Q: What does DFT (PBEsol) give for Pt3Ni4 (010) in Immm (8.9 Å film)?
A: The calculated energy gap is 0.0 eV.

Task: estimate the PBEsol+SOC result for rock-salt PuAs.
Answer: calculated energy gap 0.0 eV

Task: estimate the HSE06 hybrid DFT result for Ba2Rh (11-20) in P-3m1 (11.1 Å film).
Answer: calculated energy gap 0.0 eV

Task: estimate the HISS result for a thin (100)-oriented layer of Fe2Pt2Ni5 (about 12 Å thick (on the ordered crystal's own axes), with Co for the outermost Ni).
Answer: calculated energy gap 0.0 eV

Q: What does r2SCANh give for Y2VAsO8 in I-4?
A: The calculated energy gap is 4.3 eV.

Task: estimate the r2SCAN meta-GGA result for Zr4TaC4 (100) in I4/m (10.9 Å film).
Answer: calculated energy gap 0.0 eV

Task: estimate the HSE06 hybrid DFT result for WRu2Zn (110) in Fm-3m (8.6 Å film).
Answer: calculated energy gap 0.0 eV

Task: estimate the HSE06 hybrid DFT result for Au2Cu3InSn6 (11-20) in R-3 (7.5 Å film).
Answer: calculated energy gap 0.0 eV

Q: What does DFT (PBEsol) give for Rb2CdSnCl6 (10-10) in R-3 (8.7 Å film)?
A: The calculated energy gap is 2.7 eV.

Q: What does DFT-LDA give for Ru5Rh in C2/m?
A: The calculated energy gap is 0.0 eV.

Q: What does HSE06 hybrid DFT give for ordered Zr0.75Ti0.25N (100) in I4/mmm (11.2 Å film)?
A: The calculated energy gap is 0.0 eV.

Q: What does HSE06 hybrid DFT give for NaLiMgTe2 in Cm?
A: The calculated energy gap is 2.8 eV.